Simulation summary

| Formula | Space group | Case | Theory | Remark | Result |
|---|---|---|---|---|---|
| BN (boron nitride) | F-43m, cubic | Pb replacing B, 1 in 27 | r²SCAN | - | net spin magnetic moment per cell 0.999 μ_B; maximum spin magnetic moment on a single atom 0.152 μ_B |
| Rb2Mn3S4 | C2/m, monoclinic | neutral interstitial Rb, 36-atom cell | mBEEF | not the ground state | net spin magnetic moment per cell 59 μ_B; maximum spin magnetic moment on a single atom 4.388 μ_B |
| Li2MnF5 | C2/c, monoclinic | neutral Mn vacancy, 32-atom cell | PBEsol | - | net spin magnetic moment per cell 3 μ_B; maximum spin magnetic moment on a single atom 2.440 μ_B |
| Ga4Al3P3Sb4 | R3m, rhombohedral | Si replacing P (site 3 of 3), 16.7% Si | GAM | doubtful | net spin magnetic moment per cell 0.100 μ_B; maximum spin magnetic moment on a single atom 0.012 μ_B |
| cubic perovskite strontium metasilicate | - | Zr replacing Sr, 1 in 8 | r²SCAN-L | doubtful: the moment doesn't fit the electron count, so bands are partly filled on this k-mesh | net spin magnetic moment per cell 1.481 μ_B; maximum spin magnetic moment on a single atom 1.095 μ_B |
| YMn7O12 | Im-3, cubic | Pb replacing Mn (4-fold site), 1 in 14 | r²SCAN | not the ground state; doubtful | net spin magnetic moment per cell 51 μ_B |
| Sr3MoO6 | R-3 | Sc substituting for Sr, 1 in 12 | r²SCAN | - | net spin magnetic moment per cell 1 μ_B; maximum spin magnetic moment on a single atom 0.532 μ_B |
| CoSb2O6 (cobalt antimonate) | P-31m, trigonal | neutral Co on the Sb site, 27-atom cell | mTASK | not the ground state | net spin magnetic moment per cell 15 μ_B; maximum spin magnetic moment on a single atom 3.319 μ_B |
| AlSnO3 | P-31m, trigonal | Cd replacing Al, 1 in 6 | r²SCAN | - | net spin magnetic moment per cell 1 μ_B; maximum spin magnetic moment on a single atom 0.133 μ_B |
| NiO (nickel oxide) | Fm-3m, cubic | C replacing O, 1 in 16 | r²SCAN | not the ground state | net spin magnetic moment per cell 28 μ_B; maximum spin magnetic moment on a single atom 1.696 μ_B |
| In2AsBi | I-42d, tetragonal | Cd replacing In, 1 in 16 | r²SCAN | doubtful: the moment doesn't fit the electron count, so bands are partly filled on this k-mesh | net spin magnetic moment per cell 0.503 μ_B; maximum spin magnetic moment on a single atom 0.051 μ_B |
| As2S5 (arsenic pentasulfide) | C2/c, monoclinic | I replacing S (site 2 of 3), 1 in 20 | rVV10 | doubtful: the moment doesn't fit the electron count, so bands are partly filled on this k-mesh | net spin magnetic moment per cell 0.799 μ_B; maximum spin magnetic moment on a single atom 0.134 μ_B |
| CaCoAsO4F | C2/c, monoclinic | neutral Ca on the Co site, 32-atom cell | r²SCAN+rVV10 | - | net spin magnetic moment per cell 9 μ_B; maximum spin magnetic moment on a single atom 2.630 μ_B |
| antiperovskite Sr3SnO | - | Se replacing Sn, 1 in 8 | PBEsol | doubtful: the moment doesn't fit the electron count, so bands are partly filled on this k-mesh | net spin magnetic moment per cell 0.559 μ_B; maximum spin magnetic moment on a single atom 0.016 μ_B |
| ScAgTiS4 | Imma, orthorhombic | Sb replacing Ti, 1 in 4 | rMS-RPBEl | doubtful | net spin magnetic moment per cell 0.263 μ_B; maximum spin magnetic moment on a single atom 0.058 μ_B |
| PbBi3Fe3TiO12 | P1, triclinic | neutral O vacancy (site 6 of 12), 40-atom cell | r²SCAN | not the ground state | net spin magnetic moment per cell 28 μ_B; maximum spin magnetic moment on a single atom 3.825 μ_B |